Simulation summary

1. (Zn, Sn)-codoped w-GaN with Zn on 12.5% and Sn on 12.5% of cation sites, relaxed lattice parameters and positions (zero stress), one Ga₃₆Zn₆Sn₆N₄₈ SQS, no configurational averaging: GGA-PBEsol (remark: not checked against measurements; the gap is narrow, which makes responses unsure) static relative permittivity εr normal to c at constant strain 11.64, ε∥(0) for E ∥ c at fixed strain 13.09
2. a-In-Zn-O (cation ratio In:Zn = 1:1), In atom (bonded to 6 O; to 5 O without the defect; 2.61 Å from the defect) at interstitial H (charge -1; as a hydroxyl; nearest metals Zn at 2.2 Å, Zn at 2.4 Å, In at 2.6 Å, In at 2.6 Å and In at 2.7 Å): r²SCAN (remark: not checked against measurements; a learned potential made the glass; metals trap two of the electrons, and in HSE06 such forms are almost never as stable as charge +1; includes a lasting rearrangement of the glass; without the cell's charged background, about 0.2 eV higher per unit of positive charge; with the core hole its sign may differ) initial-state In 1s core-level binding energy shift relative to the In average in the defect-free film 0.37 eV, In 1s binding energy shift in the initial-state approximation, relative to the same atom without the defect 0.06 eV